First-principles data

[r2SCAN+U] bixbyite-type chromia: conduction-band density of states effective mass = 1.31 m_0, minimum CB to CB+1 separation ΔE_min around the CBM = 0.35 eV, electron effective mass in the lightest direction = 2.17 m_0, m*e along the heaviest axis = 2.17 m_0, vertical energy gap from the conduction band edge to the next band up = 0.45 eV, m*_DOS,h = 9.48 m_0
[r²SCAN] CdMg2P2 in #164: conduction-band density of states effective mass = 0.55 m_0, electron effective mass in the lightest direction = 0.23 m_0, m*e along the heaviest axis = 0.37 m_0, vertical energy gap from the conduction band edge to the next band up = 3.99 eV, m*_DOS,h = 2.56 m_0, minimum eigenvalue of the hole effective-mass tensor = 0.25 m_0
[r2SCAN+D4] zirconium dichloride in #194: conduction-band density of states effective mass = 2.74 m_0, minimum CB to CB+1 separation ΔE_min around the CBM = 0.21 eV, electron effective mass in the lightest direction = 0.81 m_0, m*e along the heaviest axis = 0.97 m_0, vertical energy gap from the conduction band edge to the next band up = 0.44 eV, m*_DOS,h = 1.97 m_0
[r²SCAN] ordered W0.5Mo0.5Te1.5Se0.5 in #6: conduction-band density of states effective mass = 1.02 m_0, electron effective mass in the lightest direction = 0.52 m_0, m*e along the heaviest axis = 0.65 m_0, vertical energy gap from the conduction band edge to the next band up = 0.28 eV, m*_DOS,h = 2.05 m_0, minimum eigenvalue of the hole effective-mass tensor = 1.22 m_0
[r2SCAN+rVV10] Ba2CrS2Br2 in I4/mmm: conduction-band density of states effective mass = 1.12 m_0, electron effective mass in the lightest direction = 0.44 m_0, m*e along the heaviest axis = 18.36 m_0, vertical energy gap from the conduction band edge to the next band up = 1.06 eV, m*_DOS,h = 3.63 m_0, minimum eigenvalue of the hole effective-mass tensor = 2.01 m_0
[r²SCAN] BaFe2Se4 in I4/m: conduction-band density of states effective mass = 6.40 m_0, electron effective mass in the lightest direction = 2.11 m_0, m*e along the heaviest axis = 3.03 m_0, vertical energy gap from the conduction band edge to the next band up = 0.22 eV, m*_DOS,h = 6.10 m_0, minimum eigenvalue of the hole effective-mass tensor = 0.65 m_0
[r2SCAN+rVV10] ScRhTe in F-43m: conduction-band density of states effective mass = 2.35 m_0, electron effective mass in the lightest direction = 0.45 m_0, m*e along the heaviest axis = 0.45 m_0, vertical energy gap from the conduction band edge to the next band up = 1.13 eV, m*_DOS,h = 0.98 m_0, minimum eigenvalue of the hole effective-mass tensor = 0.31 m_0
[r2SCAN+U+rVV10] RbCrO2 in R-3m: conduction-band density of states effective mass = 0.96 m_0, minimum CB to CB+1 separation ΔE_min around the CBM = 1.71 eV, electron effective mass in the lightest direction = 0.57 m_0, m*e along the heaviest axis = 0.88 m_0, vertical energy gap from the conduction band edge to the next band up = 1.87 eV, m*_DOS,h = 7.70 m_0